Calculated properties

formula, functional, remark, result
KLaO2(10-14) [R-3m] with a Si3Ge(112) [P-4m2] [diamond structure (110)] overlayer, r2SCAN+rVV10, -, work of separation 0.905 J/m²; shortest distance across 1.66 Å; interface dipole 3.04 eV
CaWO4(112) (scheelite structure)/Cu(111) interface, r2SCAN+rVV10, this method failed a lab check: a work of adhesion's change between two substrates, work of separation 0.730 J/m²; work of adhesion (at most twice the metal's surface energy) 0.729 J/m²; contact angle 127 degrees
Fm-3m NbN(100) on Cc Cu2GeSe3(010), r2SCAN+rVV10, this method failed a lab check: work of separation, work of separation 1.31 J/m²
HfO2(010) [Pbca] with a ZrO2(001) [P4_2/nmc] overlayer, r2SCAN+rVV10, -, work of separation 3.76 J/m²; shortest distance across 2.00 Å; interface dipole -0.00308 eV